Computed values

ωB97M-V//ωB97X-D3(BJ) predicts that the product complex of the gas-phase reaction Si(CH3)3(N(CH3)2) + Si(O)(OSiH3)3 → Si(CH3)3(N(CH2)(CH3)) + Si(OH)(OSiH3)3 (doublet; second reactant: a molecular model of a non-bridging oxygen, which is an Si-O radical; surface modeled: silica) (remark: not checked against measurements) has a 298 K enthalpy referenced to the isolated reactants of -172.6 kJ/mol.
LAK on r²SCAN geometries gives Se-doped InAs (F-43m, 5.6×10²⁰ cm⁻³, 3.12% of As sites substituted) (without spin-orbit coupling, r2SCAN+rVV10 cell size and shape kept as before doping, periodically spaced neutral dopants) (remark: not checked against measurements) a doped-to-undoped band velocity ratio at the Fermi surface, corrected for supercell band folding of 0.99, a Bloch character of the unfolded band at the Fermi energy of 94 %, a Se band character at E$_{F}$ of 1.9 % and a wavefunction weight of the undoped band on the replaced atom at k$_{F}$ of 1.2 %.
LAK on r²SCAN geometries gives an H atom (neighbours Zn at 1.61 Å (which has 3 O), In at 2.06 Å (4 O); nearest O at 2.35 and 2.45 Å) at interstitial H (charge -1; as H on metal; nearest metals Zn at 1.6 Å, In at 2.1 Å, Ga at 2.4 Å, Ga at 3.1 Å and Ga at 3.2 Å) in amorphous InGaZnO_x (In/Ga/Zn molar ratio 1/3/2) (remark: such values missed their lab check, which had only other elements; a learned potential made the glass; usually not the lowest form at this charge; includes a lasting rearrangement of the glass) a NQCC C_Q for ²H of 0.059 MHz and an electric-field-gradient (EFG) asymmetry η of 0.54.
PBE0-D3(BJ)//ωB97X-D3(BJ) gives the gas-phase dissociative ionization e⁻ + TiF4(SMe2) → TiF4 + Me2S⁺ + 2 e⁻ (remark: not checked against measurements) a thermodynamic threshold (T = 0 K) of 8.98 eV.
r²SCAN+rVV10 gives tetragonal (P42/nmc) HfO2 (clamped to the polar phase's (111) plane at -3% biaxial strain, in its own lowest orientation) (remark: the tetragonal cell is distorted, and is tetragonal only on average) a ρ of 10.096 g/cc and an effective polar phonon frequency ω$_{eff}$ of 298 1/cm.
optB88-vdW//PBE0-D3(BJ) predicts that the gas-phase reaction Al(acac)I2 → Al(CH3C(O)CHC(CH2)O)I2 + H (acac: acetylacetonate) (remark: not checked against measurements) has a Δ$_{r}$H(298 K) of 375.2 kJ/mol.
r²SCAN+rVV10 gives the Ir_5 cluster on α-cristobalite SiO$_{2}$(101) (4.9 NH$_{2}$/nm²) (without surface reaction) (remark: this method missed its lab check; may include a change of the surface itself; rests on an intact structure that is metastable against reacting with the surface; the surface is metastable, as it has a lower form) an energy of the heaped or upright form less the flat-lying form of -0.49 eV.
RPBE//rev-vdW-DF2 predicts that Si-terminated PtSi(011) slab (axes b < a < c) carrying adsorbed Pt(CH$_{2}$CHCH) (remark: the same calculation in rev-vdW-DF2 missed its lab check) has a formation energy E$_{f}$ with respect to solid platinum and gaseous CH$_{4}$ and H$_{2}$ of 3.24 eV.
r²SCAN+rVV10 gives C_i (intralayer) in free-standing monolayer 2H-WS$_{2}$ (remark: the same atoms are lower as another defect; such values missed their lab check) a (2+/0) thermodynamic transition level above the valence band edge of 0.02 eV, a (2+/0) thermodynamic transition level below the conduction band edge of 1.96 eV and a vacuum-referenced (+2/0) charge transition level of -5.94 eV.
transition-state theory on PBE0-D3(BJ) predicts that the gas-phase reaction Hf(NMe2)3(OMe) → HfH(NMe2)3 + HCHO (remark: not checked against measurements; the saddle lies below the separated products) has a log10 k∞ (s⁻¹) at 200 °C of -14.8, a log10 k∞ (s⁻¹) at 300 °C of -9.9 and a log10 k∞ (s⁻¹) at 400 °C of -6.4.
HSE06 on r²SCAN+rVV10 geometries predicts that monoclinic P21/c Hf$_{0.5}$Zr$_{0.5}$O$_{2}$ with 6.25% cation-site Er doping and 1.56% of O sites vacant for charge compensation (fully relaxed Hf$_{15}$Zr$_{15}$Er$_{2}$O$_{63}$ supercell, one special quasi-random structure) (remark: not checked against measurements; 4f levels left out) has a calculated band gap E$_{g}$ (counting any defect levels) of 5.22 eV.
ωB97M-V//ωB97X-D3(BJ) gives gaseous OCH2CF3 (name: 2,2,2-trifluoroethoxyl radical) an adiabatic EA of 2.45 eV.
rev-vdW-DF2//r²SCAN+rVV10 gives the reaction SiCl4(g) → SiCl3* + Cl* (dissociative adsorption) at two neighbouring atoms of a step's edge (bare C and bare C) on otherwise H-passivated 4H-SiC(0001) surface with bilayer-high steps (A = 2.62 nm² per surface cell) (remark: not checked against measurements) a pre-reaction adsorption energy, negative when bound of -0.35 eV and a reaction energy relative to the separated reactants of -1.37 eV.
RPBE//rev-vdW-DF2 gives NO adsorbed on Ru(10-11) (remark: the same calculation in rev-vdW-DF2 missed its lab check on binding energies) a harmonic ΔG$_{ads}$ at 200 °C, 10 Pa of -0.88 eV, a harmonic ΔG$_{ads}$ at 300 °C, 10 Pa of -0.62 eV and a harmonic ΔG$_{ads}$ at 400 °C, 10 Pa of -0.36 eV.
r²SCAN-D4/SMD//B3LYP-D4 gives the reaction SiH(SiH$_{3}$)$_{2}$-SiH$_{3}$ + HF (Si-Si cleavage, aqueous, Si cluster model) (adduct-free direct pathway, 1 M etchant, 3 added explicit waters) (remark: this method missed its lab check; the change with temperature is unreliable) a log₁₀(k$_{TST}$/s⁻¹) per bond (80 °C, [etchant] = 1 M) of -6.3.
r²SCAN+rVV10 predicts that Sc-doped polar orthorhombic ZrO$_{2}$ (Pca2₁) with Sc on 6.25% of cation sites and charge-compensating vacancies on 1.56% of O sites (biaxially strained (-3%) (111) film, single Zr$_{30}$Sc$_{2}$O$_{63}$ SQS, coherent polarization reversal by exchange of the polar and nonpolar spacer layers) has a mean displacement of the anion sublattice relative to the cation sublattice of 0.591 Å and a path-averaged dynamical charge of the anion of -1.98 e.